DFT results

| Compound | Space group | experimental value | Theory | Result |
|---|---|---|---|---|
| chromium metal (Cr) | Im-3m | ordered moment 0.59 μB (bcc, for Cr, antiferromagnetic state) | r2SCAN meta-GGA | largest local spin moment inside an integration sphere 2.51 μ_B |
| CaBi2TeO8 | Cmmm | - | r2SCAN meta-GGA | width of the hyperbolic region 0.49 eV; average interband ε₂ between 800 and 2500 nm 4.8 |
| C18H14N4O2 | P-1 | - | r²SCAN+rVV10 | ratio of bulk to shear moduli (K/G) 1.82; longitudinal sound velocity vL 3.90 km s⁻¹; sound velocity vT (shear mode) 2.20 km s⁻¹; average speed of sound 2.44 km s⁻¹; Debye temperature θD 348 K; minimum lattice thermal conductivity κ_min 1.1 W/mK |
| LiSr2RuO6 | P21/c | - | r2SCAN meta-GGA | magnetization M 0.10 μ_B/atom |
| YFeBC | P4/nmm | - | r2SCAN meta-GGA | reflectance at a wavelength of 450 nm 43 %; reflectance at a wavelength of 550 nm 45 %; reflectance at a wavelength of 633 nm 44 %; reflectance at a wavelength of 650 nm 43 % |
| Ca2Pd6SiB | R-3m | - | r2SCAN meta-GGA | unscreened plasma energy of the conduction electrons 3.78 eV; minimum unscreened plasma energy over polarizations 3.19 eV; energy of the lowest plasmon mode 8.10 eV; solar absorptance αs (opaque) 42 %; T_vis of a 10 nm film 27 %; width of the hyperbolic region 0.00 eV |
| MgFeRhPt | F-43m | - | r2SCAN meta-GGA | formation energy from the elements -0.49 eV atom⁻¹ |
| Zr2AuGe2 | P4/mbm | - | r2SCAN meta-GGA | DOS(EF) 0.33 per eV per atom |
| gamma2′-AuCd | - | AuCd (phase not stated): formation enthalpy -9.28 kcal/mol, or -0.201 eV/atom (298.15 K) | r2SCAN meta-GGA | formation energy from the elements -0.21 eV atom⁻¹ |
| AgCoF3 | R-3c | - | r²SCAN+U | electron mass m* in the basal (ab) plane 0.46 m_0; effective mass of electrons along the crystallographic c axis 0.52 m_0 |
| CaYbNBr | R3m | - | HSE06 hybrid DFT | computed band gap 1.52 eV |
| Pd12AuIn3 | P4/mmm | - | r2SCAN meta-GGA | formation energy from the elements -0.38 eV atom⁻¹ |
| YScP2 | R-3m | - | r2SCAN meta-GGA | principal component of the electric field gradient at the yttrium site 0.19 ×10²¹ V/m²; quadrupole asymmetry parameter for yttrium 0.00; principal component of the electric field gradient at the scandium site -0.03 ×10²¹ V/m²; principal component of the electric field gradient at the phosphorus site 0.06 ×10²¹ V/m²; quadrupole asymmetry parameter for phosphorus 0.00 |
| YMn2Si | R3m | - | r2SCAN meta-GGA | computed band gap 0.00 eV |
| aluminium oxide (Al2O3) | Cmc21 | Al2O3 (α, R-3c): band gap 8.7 eV (single crystal) | r2SCAN meta-GGA | computed Eg (direct) 4.97 eV |
| Ca2CuP2 | C2/m | - | r2SCAN meta-GGA | average Bader volume of Ca 13.8 Å^3; average Bader volume of Cu 16.8 Å^3; average Bader volume of P 28.2 Å^3 |